Computed values

HSE06, as a correction to r2SCAN+rVV10 predicts that the (110) surface of ZnO (F-43m) has an IP (HSE06) of 6.98 eV and a HSE06 electron affinity of 4.55 eV. Measurements on ZnO (P63mc) find an ionisation energy of 7.3 eV (n-type, depends on adsorbed gases) and an electron affinity of 4.35 eV (approximate).

HSE06, as a correction to r2SCAN+rVV10 predicts that Rb<sub>2</sub>UO<sub>2</sub>Cl<sub>4</sub>·2H<sub>2</sub>O(010) surface (P-1, No. 2) has an IP (HSE06) of 8.09 eV.

HSE06, as a correction to r2SCAN+rVV10 predicts that the (001) surface of WBS4 (P1) has an IP (HSE06) of 5.52 eV and a HSE06 electron affinity of 3.68 eV.

HSE06, as a correction to r2SCAN+rVV10 gives InKS<sub>2</sub>(110) surface (I4/mcm, No. 140) (against: water) (remark: about 2.7 eV more on a face of like energy) an IP (HSE06) of 4.21 eV and a HSE06 electron affinity of 0.82 eV.